Computed values

| Compound | Space group | Theory | Result |
|---|---|---|---|
| strontium iron tungsten oxide Sr₃Fe₂WO₉ | C2/m | r2SCAN+U | average Bader volume of Sr 15.7 Å³; average Bader volume of Fe 7.4 Å³; average Bader volume of W 8.3 Å³; average Bader volume of O 12.7 Å³ |
| Nb₆Mo₅Ga intermetallic | Immm | r2SCAN | average Bader volume of Nb 15.2 Å³; average Bader volume of Mo 18.4 Å³; average Bader volume of Ga 16.9 Å³ |
| CaN₂H₂₀B₄ | Aea2 | r2SCAN+rVV10 | average Bader volume of Ca 12.8 Å³; average Bader volume of B 3.3 Å³; average Bader volume of N 14.3 Å³; average Bader volume of H 7.8 Å³ |
| Lu5Co4Ge10 | P4/mbm | r2SCAN | average Bader volume of Lu 14.5 Å³; average Bader volume of Co 14.0 Å³; average Bader volume of Ge 19.4 Å³ |
| C₃₄H₄₄ | P-1 | r2SCAN+rVV10 | average Bader volume of C 9.4 Å³; average Bader volume of H 6.9 Å³ |
| Sr2Pd3AgGa4 | P-4m2 | r2SCAN | average Bader volume of Sr 18.7 Å³; average Bader volume of Pd 24.2 Å³; average Bader volume of Ag 22.0 Å³; average Bader volume of Ga 18.0 Å³ |
| Nb4MoFe | P4/mmm | r2SCAN | average Bader volume of Nb 16.4 Å³; average Bader volume of Mo 18.1 Å³; average Bader volume of Fe 15.5 Å³ |
| lanthanum platinum sulfide LaPt₃S₄ | Pm-3n | r2SCAN | average Bader volume of La 18.8 Å³; average Bader volume of Pt 20.4 Å³; average Bader volume of S 18.1 Å³ |